Computed values

crystal, system, functional, remark, Gibbs energy barrier at 25 °C (largest rise from the reactants or any minimum reached first) [kJ/mol], "log10 of the Eyring rate per bond in s⁻¹ (25 °C, 1 mol/L of etchant)"
Si–H oxidation in Si(SiH₃)₂F–H (Si model cluster) by HO₂⁻(aq), "3 more waters included explicitly, 1 mol dm⁻³ etchant, oxidation proceeds stepwise", DLPNO-CCSD(T)/CBS//B3LYP-D4 plus ωB97M-V/SMD solvation, this method missed its lab check, 43.7, 5.1